{"compound": "Y2MnAsO8", "space_group": "I-4m2", "system": "(100) slab, 10.6 Å thick film", "method": "DFT-r2SCAN", "surface energy [J/m²]": 0.6}
{"compound": "Nb3Ru5B2", "space_group": "P4/mbm", "system": "neutral ruthenium vacancy (VRu) (4-fold site), supercell of 40 atoms", "method": "HISS", "density of states within about 0.4 eV of the Fermi level [states/eV per atom]": 0.164}
{"compound": "MnFeSi", "space_group": "P-62m", "method": "DFT-PBEsol", "formation energy [eV per atom]": -0.4}
{"compound": "RuCo4Ni2", "space_group": "I4mm", "system": "(100) slab, 3.8 Å thick film", "method": "DFT-r2SCAN", "magnetic moment [μB per atom]": 1.6}
{"compound": "ZrMnGe", "system": "(001) film, about 14 Å thick (on the ordered crystal's own axes), with Ti for the outermost Zr", "method": "DFT-r2SCAN", "density of states within about 0.2 eV of the Fermi level [states/eV per atom]": 0.460}
{"compound": "ordered Hg0.25Zn0.75S0.75Te0.25", "space_group": "P3m1", "system": "(11-20) slab, 4.0 Å thick film", "method": "EV93", "calculated band gap [eV]": 2.5}
{"compound": "Ga6P5As", "space_group": "P31m", "method": "DFT-PBEsol", "remark": "without LO-TO splitting", "highest zone-center phonon [cm⁻¹]": 375}
{"compound": "Hf2MnRh", "space_group": "Fm-3m", "system": "(110) surface, 4.5 Å film", "method": "DFT-r2SCAN", "density of states within about 0.2 eV of the Fermi level [states/eV per atom]": 1.053, "spin polarisation near the Fermi level [%]": -49.94, "largest spin moment on one atom [μB]": 3.095}
{"compound": "Mg2AgF5", "space_group": "Cmcm", "system": "neutral fluorine vacancy (VF) (site 1 of 3), supercell of 48 atoms", "method": "r²SCAN+D4", "net spin moment of the cell [μB]": 1, "largest spin moment on one atom [μB]": 0.178}
{"compound": "2H-silicon carbide", "space_group": "P6_3mc", "system": "sulfur substitutional on carbon (SC), sublattice concentration 1/18", "method": "TPSS", "remark": "doubtful", "refractive index at 193 nm": 3.591}
{"compound": "BaPtGa3", "space_group": "I4mm", "method": "PET-MAD-S 1.6 (machine-learned potential)", "volume [Å³ per atom]": 22}
{"compound": "VMo2TaS8", "space_group": "Pmm2", "system": "bismuth substitutional on molybdenum (Bi_Mo) (site 2 of 2), sublattice concentration 1/4", "method": "r²SCAN+D3(BJ)", "substitution energy [eV]": 5.3}